Calculated properties

Formula	Space group	Case	Theory	Result
orthorhombic Cu<sub>5</sub>KS<sub>3</sub>	Cmcm, orthorhombic	-	r²SCAN	net magnetization 0.00 μB per atom
hexagonal CuEuP	P6<sub>3</sub>/mmc, hexagonal	-	r²SCAN	E<sub>form</sub> -1.03 eV/atom
tetragonal BiOCl	P4/nmm	-	r²SCAN	ε<sub>∞</sub> (r2SCAN) 5.54
tetragonal ZnCuPt<sub>2</sub>(111) surface	P4/mmm, tetragonal	-	r²SCAN	surface formation energy 1.58 J/m^2
tetragonal MgLa<sub>2</sub>Ge<sub>2</sub>(100) surface	P4/mbm, tetragonal	-	PET-MAD (on structures that it relaxed, not DFT)	dissociative adsorption barrier of gas-phase NH<sub>3</sub> (MLIP, on MLIP-relaxed structures) 0.00 eV; ΔE‡(NH<sub>3</sub>* dissociation, MLIP//MLIP) 0.58 eV
YPdGe2	Immm	(013) surface	r²SCAN	surface formation energy 1.13 J/m^2
tetragonal RhNbTh	P4/nmm, tetragonal	-	r2SCAN+rVV10	mean atomic volume 21.4 Å^3/atom
TiN-gated HfO<sub>2</sub>/SiO<sub>2</sub> (t_HfO<sub>2</sub> = 2.4 nm, t_SiO<sub>2</sub> = 0.7 nm, Al ×1 and Zr ×2 in cap plane, V<sub>O</sub> ×3 in O plane, vacancy ×4 in contact plane, O ×2 in 2nd plane)	-	-	PBEsol rigid separation	ideal work of adhesion 8.30 J/m^2